FeAgSb₆ [C2/m, monoclinic]
functional: r2SCAN+rVV10
magnitude of m_s(Fe) with SOC: 0.80 Bohr magnetons
total spin moment (SOC included): 0.68 μB per formula unit

HfZr₂Ni₄Si₄ [Immm, orthorhombic]
functional: DFT (r2SCAN)
intraband plasma frequency: 1.99 eV
root mean square (RMS) electron velocity on the Fermi surface: 2.94 ×10⁵ m/s
product of resistivity and mean free path: 45.9 ×10⁻¹⁶ Ω m²
lowest Drude plasma frequency: 1.26 eV
largest intraband plasma frequency: 2.37 eV
ρ × λ (best axis): 35.7 ×10⁻¹⁶ Ω m²

Mg3Pd2AuIn3 [P-62m]
functional: DFT (r2SCAN)
absorption cross section per unit volume of a small sphere in water from 400 to 700 nm: 15 μm²/μm³
absorption cross section per unit volume of a small sphere in water from 700 to 1350 nm: 3.6 μm²/μm³

Er₂CuGe₄O₁₂ [P1̄, triclinic]
functional: r2SCAN+U
copper electric field gradient (V_zz): -15.2 ×10²¹ V/m²
η_Q(Cu): 0.01
absolute value of the nuclear quadrupole coupling constant of copper: 81.1 MHz
highest Cu NQR frequency: 40.6 MHz